Computed values

crystal; symmetry; case; method; remark; result
free-standing (011) slab of nonpolar orthorhombic (Pbcn) HfO₂ with 5 cation layers; -; indexed on a 4.9 × 5.7 × 5.2 Å cell, bare; r2SCAN+rVV10; "the same calculation in HSE06 missed its lab check; it may have no barrier to the lower form; only metastable; the k-mesh can miss a band edge"; ionisation energy (from the bulk band edge, mean of both faces) 6.87 eV
decomposition of NH₃* to NH₂* + H* over Rh(111) in the presence of coadsorbed cyclopentadienyl (Cp) at 1.9 nm⁻²; -; 1.57 nm² cell; optB88-vdW//rev-vdW-DF2; the same calculation in rev-vdW-DF2 missed its lab check on clean surfaces' barriers; "activation barrier from the adsorbed reactant 1.31 eV; reverse activation barrier from the separately adsorbed products 1.17 eV; energy of the transition state relative to the gas-phase reactant 0.41 eV"
InF₃ (011̄2); -; reaction In(hfac)* + F* + Hhfac(g) → In(hfac)2* + HF(g) at a top In atom (originally bonded to 6 F), 1.17 nm² cell; RPBE//r2SCAN+rVV10; "not checked against measurements; a state may be metastable; crowded by its periodic images"; reaction energy of the ligand's uptake 1.72 eV
interstitial oxygen in amorphous InGaZnO₄; -; charge -2, as an oxide ion, with O bonded to Ga at 1.96 Å, Zn at 2.08 Å, In at 2.12 Å, In at 2.13 Å; r2SCAN meta-GGA; a learned potential made the glass; "highest harmonic wavenumber of the defect's atoms, with the host held 518 cm-1; Bader charge of that O -1.29 e"
gas-phase dissociation TaCl4(OSiMe3)⁻ → TaCl3(OSiMe3)⁻ + Cl; -; -; ωB97M-V//ωB97X-D3(BJ); "not checked against measurements; far from the other functionals; spin-contaminated"; dissociation energy at 0 K 4.47 eV
decomposition SiFI₂* → SiI₂* + F* over Ni-terminated δ-Ni₂Si(100), indexed with b < a < c; -; -; rev-vdW-DF2; "not checked against measurements; a bond is so stretched that an adsorbate may be little more than its pieces"; reaction energy (each species adsorbed separately) 0.55 eV
bare TiN(100) slab; -; "reaction MoO2Cl2 → MoO2Cl2* (between the inhibitors) at a full inhibitor layer of pivalic acid (bound by tBuCOOH → C5H9O2* + ½ H2; 3.9 per nm²), less one molecule per cell,, 1.78 nm² cell"; r2SCAN+rVV10; "not checked against measurements; the top may be a constrained point on the way into the layer"; transition-state energy (relative to the separated reactants) -0.60 eV
the aqueous conversion of [Co(C2H4NO2)(OH)(H2O)3] (octahedral, quartet, ligand bound by 1 amine N and 1 carboxyl O) to [Co(C2H4NO2)(OH)(H2O)2] (trigonal bipyramidal, quartet, ligand bound by 1 amine N and 1 carboxyl O); -; "balanced by liquid water; ligand, in any protonation state: glycinate"; r2SCAN-D4/SMD//B3LYP-D4 with no outer waters; not checked against measurements; standard Gibbs energy change at 25 °C -1.7 kJ/mol
Sn(NMe2)4 adsorbed on α-cristobalite SiO2(101) with 2.4 OSiMe3 and 2.4 OH per nm²; -; coverage 0.61 per nm², intact; HSE06-D3//r2SCAN+rVV10; "not checked against measurements; one of several forms of this termination; at best metastable, as a reacted form is lower in r2SCAN+rVV10"; adsorption energy (negative if bound) -0.81 eV
SiF adlayer on the Ni/Si-terminated NiSi(010) surface (b < a < c); -; 1.16 nm² cell; r2SCAN+rVV10//rev-vdW-DF2; "not checked against measurements; lies above a mixture of thinner and denser layers in rev-vdW-DF2"; mean formation energy per adsorbate (3.5 per nm², against HF(g), SiH4(g) and H2(g)) -2.23 eV
CuAl2; I4/mcm; F trapped at a vacancy of Cu, F next to 2 Al, including the vacancy's formation, F taken from F2 gas, removed Cu referred to the pure element; r2SCAN meta-GGA; "not checked against measurements; a site further from the vacancy may bind it more"; "solution energy (without zero-point energy) -1.94 eV; solution energy (with zero-point energy) -1.91 eV"
a-In-Zn-O (cation ratio In:Zn = 1:2); -; "Zn atom (bonded to 4 O; 3.26 Å from the defect) at an O vacancy holding one H (charge +1; as H on metal; the missing O was bonded to 2 In and 2 Zn; nearest metals Zn at 2.0 Å, Zn at 2.1 Å, In at 2.1 Å, In at 2.4 Å and Zn at 3.4 Å)"; r2SCAN meta-GGA; "such values missed their lab check; a learned potential made the glass"; "quadrupole coupling C_Q of ⁶⁷Zn 22.5 MHz; field-gradient asymmetry η 0.52"
fluorinated β-Ga₂O₃(010) with 11.6 F/nm²; -; reaction Ga* + pyridine(g) → Ga(py)* (py = pyridine) at a top Ga atom (originally bonded to 3 F and 2 O), 1.37 nm² cell; r2SCAN+rVV10; "not checked against measurements; the surface is metastable, as it has a lower form"; reaction energy of the ligand's uptake -2.16 eV
dissociative attachment process e + RhS₂ → S⁻ + RhS in the gas phase; -; -; PBE0-D3(BJ)//ωB97X-D3(BJ); "not checked against measurements; a ground state's spin is unsure; a species has a lower, rearranged form"; thermochemical threshold energy at 0 K 1.16 eV
gaseous CHClBrI; -; name: bromochloroiodomethane; B2GP-PLYP-D3(BJ)//ωB97X-D3(BJ); -; vertical ionization energy 9.69 eV
gaseous Hf(NH2)(NMe2); -; name: amido(dimethylamido)hafnium; ωB97M-V without VV10//ωB97X-D3(BJ); not checked against measurements; mean static electronic polarizability 18.5 Å³